DFT results

Q: What does rev-vdW-DF2//r2SCAN+rVV10 give for the reaction HF(g) → HF(surface, split or whole) on hydroxylated anatase TiO2(001) with 4.7 terminal OH/nm² after adsorption of 1.6 HF/nm² (1.28 nm² surface cell) (remark: not checked against measurements; a rebuilt layer, which a real surface needn't reach)?
A: The avg. reaction energy, zero to current coverage is -1.07 eV and the interval-averaged reaction energy (coverage from 0.8/nm² to the current coverage) is -1.00 eV.